At the DFT (r2SCAN) level, Ba2AgAl3 (Cm) shows a L* of 75, a CIELAB a* (+ red, − green) of -1, a CIELAB b* of 2 and a CIELAB chroma C* of 3.
At the DFT (r2SCAN) level, BiPd6Hf (P4/mmm) shows a L* of 81, a CIELAB a* (+ red, − green) of -5, a CIELAB b* of 1 and a CIELAB chroma C* of 5.
At the DFT (r2SCAN) level, SnPd8Si2 (C2/m) shows a L* of 79, a CIELAB a* (+ red, − green) of -1, a CIELAB b* of 4 and a CIELAB chroma C* of 4.
According to DFT (r2SCAN), Zn4Pt5Rh (P4/mmm) has a L* of 82, a CIELAB a* (+ red, − green) of 0.00, a CIELAB b* of 3 and a CIELAB chroma C* of 3.
At the DFT (r2SCAN) level, HgZnF5 (C2/c) shows a L* of 59, a CIELAB a* (+ red, − green) of -10, a CIELAB b* of 6 and a CIELAB chroma C* of 12.
According to DFT (r2SCAN), CaCu8As4 (I4/m) has a L* of 74, a CIELAB a* (+ red, − green) of -2, a CIELAB b* of 1 and a CIELAB chroma C* of 2.
According to r2SCAN+rVV10, Zn3CaSb3 (P6_3/m) has a L* of 67, a CIELAB a* (+ red, − green) of -3, a CIELAB b* of -7 and a CIELAB chroma C* of 8.
According to DFT (r2SCAN), Zr4Sb2AsP (P-3m1) has a L* of 73, a CIELAB a* (+ red, − green) of 1, a CIELAB b* of -2 and a CIELAB chroma C* of 3.
At the DFT (r2SCAN) level, GaSrF6 (Fm-3m) shows a L* of 17, a CIELAB a* (+ red, − green) of -18, a CIELAB b* of 2 and a CIELAB chroma C* of 18.
At the DFT (r2SCAN) level, Ga3InPd4Ba2 (P-4m2) shows a L* of 85, a CIELAB a* (+ red, − green) of -5, a CIELAB b* of 15 and a CIELAB chroma C* of 16.
At the DFT (r2SCAN) level, Au5La4Sr (P4/mmm) shows a L* of 84, a CIELAB a* (+ red, − green) of -8, a CIELAB b* of 21 and a CIELAB chroma C* of 23.
According to DFT (r2SCAN), PdCaAs (P6_3/mmc) has a L* of 70, a CIELAB a* (+ red, − green) of -3, a CIELAB b* of 4 and a CIELAB chroma C* of 5.
At the DFT (r2SCAN) level, Au7AgCa2 (P-4m2) shows a L* of 77, a CIELAB a* (+ red, − green) of -1, a CIELAB b* of 13 and a CIELAB chroma C* of 13.
At the r2SCAN+rVV10 level, Mg6RhBi2 (Immm) shows a L* of 73, a CIELAB a* (+ red, − green) of -6, a CIELAB b* of -7 and a CIELAB chroma C* of 9.
According to DFT (r2SCAN), Bi4Ti3Ca (Fmmm) has a L* of 76, a CIELAB a* (+ red, − green) of 3, a CIELAB b* of 4 and a CIELAB chroma C* of 5.
At the DFT (r2SCAN) level, InCuPdLa (R3m) shows a L* of 72, a CIELAB a* (+ red, − green) of 5, a CIELAB b* of 5 and a CIELAB chroma C* of 7.